Q: What does r2SCAN+U give for CoInTeO₆ (P312)?
A: The maximum polar LO phonon wavenumber is 742 1/cm.

Q: What does r2SCAN+U give for Mg₂FeRuO₆ (R3) (at 600 K)?
A: The median mean free path of heat-carrying phonons is 22 nm, the v_median of heat-carrying phonons is 4.1 km s⁻¹ and the median relaxation time of heat-carrying phonons is 4.4 ps.